Calculated properties

Mg$_4$CuO$_5$ (space group #87) by r2SCAN => net magnetic moment μ 0.10 μB/atom
Co3Si2Ge (space group P-3m1) by r2SCAN+SOC => net magnetic moment μ 0.46 μB/atom
Hf2Au3Cu, (110) film, about 7 Å thick, with Hg for the outermost Au by HSE06 (remark: doubtful: the run may have ended in a false, metastable or unconverged electronic or spin state) => net magnetic moment μ 0.02 μB/atom
Ti2Pd2Ag, (100) film, about 15 Å thick (on the ordered crystal's own axes), with Ni for the outermost Pd by HSE06 => net magnetic moment μ 0.30 μB/atom
Mn$_2$Ni$_3$Cu$_3$ (space group #155) by r2SCAN => net magnetic moment μ 1.11 μB/atom
FeIr$_5$(010) surface (space group #8), d$_{slab}$ = 5.4 Å by PBEsol => net magnetic moment μ 0.52 μB/atom
Ti2Pd2Sn (space group R-3m), (10-11) surface, 11.1 Å film by PBEsol => net magnetic moment μ 0.23 μB/atom
RhPt$_2$CuNi$_4$ (space group #139) by r2SCAN => net magnetic moment μ 0.58 μB/atom
CuBiO$_3$, (100)-oriented slab, film thickness ~10 Å, plane indexed on the ordered lattice, P replacing the outermost Bi atoms by HSE06 => net magnetic moment μ 0.13 μB/atom
MnPt$_3$Cu (space group #63) by HSE12s (remark: not the ground state) => net magnetic moment μ 0.98 μB/atom
EuGa(001) surface (space group #12), d$_{slab}$ = 5.2 Å by r2SCAN => net magnetic moment μ 3.60 μB/atom
VSnO$_2$(11-20) surface (space group #166), d$_{slab}$ = 4.6 Å by HSE06 => net magnetic moment μ 0.45 μB/atom